Simulation summary

We ran r2SCAN+rVV10 on AlMe2Cl adsorbed on GaAs(100)-(2×2), ending in As-S pairs (coverage 0.78 per nm², intact) and found that its shortest bond from adsorbate Al to surface S is 2.46 Å, its largest change in Al-Cl bond length on adsorption is 0.099 Å and its largest change in Al-C bond length on adsorption is 0.021 Å.

We ran r2SCAN+rVV10 on AlMe3 adsorbed on a free monolayer of WS2 (molecularly adsorbed at 0.72 per nm²) and found that its shortest bond from adsorbate Al to surface S is 2.86 Å.